DFT results

compound & method & d(V-C) to the leaving ligand in the reactant [Å] & total Wiberg-Mayer bond order to the leaving ligand & relaxed bond force constant k$_{relaxed}$ for the bond that dissociates [N/m] & Q$_{Bader}$(L), L = leaving ligand, reactant geometry [e] & vertical electronic dissociation energy (unrelaxed fragments) [kJ mol⁻¹] \\
\hline
gas-phase reaction VPhCl3 → VCl3 + Ph & PBE0-D3(BJ) & 1.962 & 0.94 & 243 & -0.24 & 246 \\
gas-phase reaction V(iBu)4 → V(iBu)3 + iBu & PBE0-D3(BJ) & 2.023 & 0.86 & 182 & -0.43 & 265 \\